Simulation summary

r2SCAN+SOC gives Te_i^{×} in Sc8As3Te3Se [No. 166] (30-atom cell, μ_i = μ_i(pure element)) (remark: doubtful: it includes the strain energy of another functional's geometry) a formation energy of -3.54 eV.